{"compound": "tetragonal MnCu2Ga", "space_group": "P4/mmm", "method": "r2SCAN+rVV10", "DOS within ~0.4 eV of E_F [states/eV per atom]": 0.361, "largest on-site spin moment [Bohr magnetons]": 3.594}